Computed values

1. bare Pt(111), one impact of a neutral 6.8 eV Xe atom, incident at 45° from the normal, on a line that passes 1.34 Å from Pt at the top and 1.03 Å from Pt at the top, slab at 0 K: r2SCAN molecular dynamics (remark: not checked against measurements; one trajectory, not a mean) kinetic energy of the scattered Xe 3.48 eV, energy ratio E_1/E_0 of the scattered Xe projectile 51.1 %, θ_f (scattered Xe, from normal) 51 deg, scattering angle of reflected Xe relative to the incident direction 85 deg